First-principles data

[r²SCAN] NiW₂P₃ (C2/m): shortest nearest-neighbor distance = 2.236 angstrom
[PBEsol] Al₆Ni₃Co₂Ru (P2/m): shortest nearest-neighbor distance = 2.454 angstrom